DFT results

r2SCAN gives Pt5Ge2 in P4/mmm a d$_{NN}$(Pt–Ge) of 2.52 Å.
r²SCAN+rVV10 gives Bi$_2$MnS$_4$ in Fd$\bar{3}$m a d$_{NN}$(Mn–S) of 2.42 Å and a d$_{NN}$(Bi–S) of 2.81 Å.
r2SCAN gives VCrMn in I4mm a d$_{NN}$(V–Cr) of 2.56 Å and a d$_{NN}$(V–Mn) of 2.59 Å.
r²SCAN+U predicts that LiGaV$_4$O$_8$ in I$\bar{4}$ has a d$_{NN}$(Ga–O) of 1.88 Å, a d$_{NN}$(V–O) of 1.94 Å and a d$_{NN}$(Li–O) of 1.95 Å.
r²SCAN+U gives MnZr(BO$_3$)$_2$ in R$\bar{3}$ a d$_{NN}$(B–O) of 1.38 Å, a d$_{NN}$(Zr–O) of 2.11 Å and a d$_{NN}$(Mn–O) of 2.22 Å.
r2SCAN predicts that LiVSeS in P$\bar{3}$m1 has a d$_{NN}$(V–S) of 2.43 Å, a d$_{NN}$(V–Se) of 2.54 Å, a d$_{NN}$(Li–S) of 2.58 Å and a d$_{NN}$(Li–Se) of 2.67 Å.
r2SCAN gives K$_2$SnCl$_4$·H$_2$O in Pnma a d$_{NN}$(O–H) of 0.97 Å, a d$_{NN}$(H–Cl) of 2.33 Å, a d$_{NN}$(Sn–Cl) of 2.58 Å and a d$_{NN}$(K–O) of 2.80 Å.
r²SCAN+rVV10 gives Ca$_2$LaAgTe$_4$ in P2/m a d$_{NN}$(Ag–Te) of 3.13 Å, a d$_{NN}$(Ca–Te) of 3.14 Å and a d$_{NN}$(La–Te) of 3.18 Å.
r2SCAN predicts that NiIn$_{10}$S$_{10}$ in Pbam has a d$_{NN}$(In–S) of 2.41 Å and a d$_{NN}$(Ni–In) of 2.49 Å.
r2SCAN gives Y$_5$IrCu$_4$ in P4/mmm a d$_{NN}$(Y–Ir) of 2.96 Å and a d$_{NN}$(Y–Cu) of 2.99 Å.
r2SCAN predicts that NbNiRh2 in P4/mmm has a d$_{NN}$(Nb–Rh) of 2.67 Å and a d$_{NN}$(Ni–Rh) of 2.67 Å.
r²SCAN+U gives Rb$_3$TiF$_6$ in P$\bar{1}$ a d$_{NN}$(Ti–F) of 1.95 Å and a d$_{NN}$(Rb–F) of 2.69 Å.
r2SCAN predicts that Y$_2$PdPt$_3$Ge$_4$ in P$\bar{4}$m2 has a d$_{NN}$(Pt–Ge) of 2.43 Å, a d$_{NN}$(Pd–Ge) of 2.52 Å and a d$_{NN}$(Y–Ge) of 3.25 Å.
r2SCAN gives Ag$_4$Zn$_2$Al in Cmmm a d$_{NN}$(Ag–Al) of 2.70 Å and a d$_{NN}$(Ag–Zn) of 2.71 Å.
r²SCAN+rVV10 gives PdPtBi$_6$ in C2/m a d$_{NN}$(Pd–Bi) of 2.76 Å and a d$_{NN}$(Pt–Bi) of 2.77 Å.
r2SCAN gives Zn6As5 in R-3c a NN As–As separation of 2.40 Å and a d$_{NN}$(Zn–As) of 2.47 Å.
r²SCAN+U predicts that Na3MoF7 in Cm has a d$_{NN}$(Mo–F) of 1.99 Å and a d$_{NN}$(Na–F) of 2.22 Å.
r2SCAN gives ScRuCuAl in Pmmm a d$_{NN}$(Cu–Al) of 2.65 Å and a d$_{NN}$(Sc–Ru) of 2.65 Å.
r2SCAN predicts that BaCa$_3$Pt in Pm$\bar{3}$m has a d$_{NN}$(Ca–Pt) of 2.88 Å and a d$_{NN}$(Ba–Ca) of 4.07 Å.
r2SCAN gives tetragonal Na₄OIBr in I4mm a d$_{NN}$(Na–O) of 2.24 Å, a d$_{NN}$(Na–I) of 3.09 Å and a d$_{NN}$(Na–Br) of 3.17 Å.
r2SCAN predicts that Eu$_3$Zr(PO$_4$)$_4$ in Cm has a d$_{NN}$(P–O) of 1.52 Å, a d$_{NN}$(Zr–O) of 2.20 Å and a d$_{NN}$(Eu–O) of 2.36 Å.
r2SCAN predicts that LiGa(CO$_3$)$_2$ in R$\bar{3}$ has a d$_{NN}$(C–O) of 1.28 Å, a d$_{NN}$(Ga–O) of 1.98 Å and a d$_{NN}$(Li–O) of 2.16 Å.
r²SCAN+rVV10 gives KTlCeBr$_6$ in P4$_2$nm a d$_{NN}$(Ce–Br) of 2.79 Å, a d$_{NN}$(K–Br) of 3.19 Å and a d$_{NN}$(Tl–Br) of 3.19 Å.
r2SCAN predicts that Mg5Ga2Sn in I4/mcm has a NN Ga–Ga separation of 2.54 Å, a d$_{NN}$(Mg–Ga) of 2.79 Å and a d$_{NN}$(Mg–Sn) of 3.03 Å.
r2SCAN predicts that BaMgInGa$_2$ in I$\bar{4}$m2 has a NN Ga–Ga separation of 2.59 Å, a d$_{NN}$(In–Ga) of 2.85 Å, a d$_{NN}$(Mg–Ga) of 2.85 Å and a d$_{NN}$(Ba–Ga) of 3.53 Å.
r2SCAN gives Pd$_{14}$PtCu in Amm2 a d$_{NN}$(Pd–Cu) of 2.73 Å, a NN Pd–Pd separation of 2.73 Å and a d$_{NN}$(Pd–Pt) of 2.74 Å.
r2SCAN gives ScAg$_6$Si$_2$ in P4/mmm a NN Si–Si separation of 2.23 Å, a d$_{NN}$(Ag–Si) of 2.55 Å, a NN Ag–Ag separation of 2.85 Å and a d$_{NN}$(Sc–Si) of 3.06 Å.
r2SCAN gives ZrFe$_6$Al$_6$ in Immm a NN Fe–Fe separation of 2.46 Å, a d$_{NN}$(Fe–Al) of 2.51 Å and a d$_{NN}$(Zr–Al) of 2.85 Å.
r2SCAN gives Sc$_3$InAl$_2$ in P4/mmm a d$_{NN}$(Sc–Al) of 2.98 Å and a NN In–In separation of 3.09 Å.
r2SCAN gives Ni$_4$PdPt in C2/m a NN Ni–Ni separation of 2.52 Å, a d$_{NN}$(Ni–Pt) of 2.55 Å and a d$_{NN}$(Ni–Pd) of 2.57 Å.
r²SCAN+rVV10 gives RaLa2MnS5 in I4/mcm a d$_{NN}$(Mn–S) of 2.34 Å, a d$_{NN}$(La–S) of 2.82 Å and a d$_{NN}$(Ra–S) of 3.45 Å.
r2SCAN predicts that MnAu4 in C2/m has a NN Au–Au separation of 2.79 Å and a d$_{NN}$(Mn–Au) of 2.81 Å.